Within DFT (PBEsol), intermetallic Mn2Ir5Rh5 (Pmmm) (shear strain of +4.5% between the [010] and [100] directions) is found to have a magnetic moment of 0.31 μ_B/atom.
Mn3Co4Si (I4/mmm) was studied in r2SCAN+rVV10, where its magnetic moment equals 1.63 μ_B/atom.
intermetallic Co2TaAl (P4/mmm) (keeping the Ti2TaAl lattice) was studied in r2SCAN meta-GGA, where its magnetic moment equals 0.54 μ_B/atom. As measured, unstrained Co2TaAl (phase not stated) has a saturation moment per atom of 0.375 μB (at 4.2 or 5 K).
intermetallic LaYMnRh2 (Imm2) was studied in r2SCAN meta-GGA, where its magnetic moment equals 0.83 μ_B/atom.
Sr3PbCu2O6 (P1) (C2 order) was studied in HSE06 hybrid DFT (remark: doubtful), where its magnetic moment equals 0.08 μ_B/atom.
Within r2SCAN meta-GGA, PbTi2RuO6 (Fm-3m) (at 8 GPa) is found to have a magnetic moment of 0.40 μ_B/atom.
NpSbTe (P4/nmm) was studied in PBEsol+SOC, where its magnetic moment equals 1.13 μ_B/atom.
Ti4CrN4 (titanium chromium nitride) (I4/m) (ε_biax = +3.6% in the (001) plane) was studied in HSE06 hybrid DFT, where its magnetic moment equals 0.30 μ_B/atom.
Within optPBE-vdW, intermetallic Mn3Zn11 (Immm) (ε_biax = -2% in the (001) plane) is found to have a magnetic moment of 0.55 μ_B/atom.
Within B3PW91, GdKSe2 (gadolinium potassium selenide) (R-3m) is found to have a magnetic moment of 1.75 μ_B/atom.
Within r2SCAN+SOC, intermetallic MgVRh2 (Fm-3m) is found to have a magnetic moment of 0.24 μ_B/atom.
Within optPBE-vdW, intermetallic Co2Cu2Ni (P1) is found to have a magnetic moment of 0.71 μ_B/atom.
MnGeTe3 (R-3) (spins alternating (10-10) planes) was studied in r2SCAN+rVV10, where its magnetic moment equals 0.00 μ_B/atom.
intermetallic VFeNi2 (P4/mmm) (+1% biaxial (001) strain at constant perpendicular cell length) was studied in r2SCAN meta-GGA (remark: doubtful), where its magnetic moment equals 0.21 μ_B/atom.
Within HSE06 hybrid DFT, manganese(II) chloride (P4/nbm) is found to have a magnetic moment of 0.00 μ_B/atom.
MgMnRh2 (Fm-3m) was studied in r2SCAN meta-GGA (remark: not the ground state), where its magnetic moment equals 1.04 μ_B/atom.